First-principles data

formula & space group & case & method & remark & result \\
\hline
HfMn2Ni9 & P4/mmm & - & PBEsol+DMFT & - & long-time d-shell moment in the paramagnet (maximum over sites) 3.518 μ_B; max. instantaneous d moment 3.683 μ_B \\
Ge2W2S3Se5 & P3m1 & - & HSE06 hybrid DFT & - & theoretical VBM–CBM gap 0.0 eV \\
NbBi2KSe6 & C2/m, #12 & - & mBEEF & doubtful: it includes the strain energy of another functional's geometry & E_f -0.5 eV/atom \\
Bi2AgPd9 & P4/mmm, #123 & at 4 GPa & HSE06 hybrid DFT & - & density of states within about 0.4 eV of the Fermi energy 0.372 states/eV per atom \\
Pb6S5Se & C2/m & - & DFT (PBEsol) & - & average volume per atom 26 A^3/atom \\
MgB2GeO6 & R-3, #148 & sheared by +1.5% between the [1-100] and [0001] axes & HSE06 hybrid DFT & - & average electron effective mass 1.02 mₑ \\
ZnRbP & P-6m2, #187 & - & optB88-vdW & without LO-TO splitting & top zone-centre optical mode 323 cm⁻¹ \\
Mn2GeSe4 & I-42m, #121 & uniaxial [001] strain of -1.6% & DFT (PBEsol) & - & average electron effective mass 0.85 mₑ \\